Computed values

Q: What does PET-OMAD-S (machine-learned potential) give for Cd4S3Te (Cm)?
A: The G_VRH is 15.48 GPa, the aggregate Young's modulus Y (VRH) is 42.31 GPa, the Hill-averaged Poisson ratio is 0.367, the longitudinal wave velocity of the polycrystalline aggregate is 3.764 km/s, the transverse sound velocity v_t of the polycrystalline aggregate is 1.726 km/s and the Θ_D (elastic) is 193.3 K.

Q: What does GGA-PBEsol give for HgCd2Sn2Te5 (Imm2)?
A: The G_VRH is 19.96 GPa, the aggregate Young's modulus Y (VRH) is 53.05 GPa, the Hill-averaged Poisson ratio is 0.329, the longitudinal wave velocity of the polycrystalline aggregate is 3.214 km/s, the transverse sound velocity v_t of the polycrystalline aggregate is 1.623 km/s and the Θ_D (elastic) is 177.3 K.